First-principles data

We ran DFT-PBEsol on randomly placed Cu atoms on Rh sites in Rh (Fm-3m) (12.0 per 100 lattice sites) and found that its minimum interatomic distance r_min for Cu-Cu pairs is 2.57 Å, its d_min(Cu–Rh) is 2.61 Å and its minimum interatomic distance r_min for Rh-Rh pairs is 2.60 Å.